Calculations on the reaction Al-O + H2 → Al-H + H-O of one molecule with one Al-O bond in amorphous Al2SiO5 (at one 1.7 Å bond picked for a low transition state and for a low product, with the attacked Al bonded to 4 O, and the leaving O to 2 Al at an angle of 126° to the bond, in the product) with r²SCAN+rVV10 (remark: a learned potential made the glass; the attacked bond doesn't fully break) yield a distance between the attacked Al and the leaving O of 1.87 Å, a distance between the attacked Al and the attacking H of the molecule of 1.80 Å, a H(attacking)–H(transferred) distance of 2.15 Å and a leaving O–transferred H separation of 0.98 Å.